PBEsol on HSE06 geometries run on wurtzite GaN in P63mc, Li on Ga's site next to S on N's site, charge +1, spin 1, about Cs symmetry, nucleus: Ga with 4 N at 1.94 to 1.95 Å, 3.53 Å from the atom with the most spin, mean of 2 alike (remark: the sign means little, as η is near 1) finished: quadrupole coupling eQVzz/h of ⁶⁹Ga = 1.86 MHz